First-principles data

At the r²SCAN level, Ni₂Ru₄ScHf₅ (I4/mmm, tetragonal) shows an E_form of -0.7 eV per atom.
According to PBEsol, AgCuCs₄As₂ (C2/m, monoclinic) has an E_form of -0.3 eV per atom.
According to HSE06, VMoO5 (Cm) (remark: doubtful: it includes the strain energy of another functional's geometry) has an E_form of -2.1 eV per atom.
At the HSE06 level, VY₂AsO₈ (I-4m2, tetragonal) shows an E_form of -2.9 eV per atom.